Calculated properties

Crystal; Case; Theory; Remark; Filled Kohn-Sham level of H relative to the conduction band minimum (charge -1) [eV]
interstitial H in amorphous In-Ti-O with an In/Ti atomic ratio of 5/1; mean over sites; HISS; "a learned potential made the glass; leaves out levels buried in the valence band, so may be too shallow"; -3.06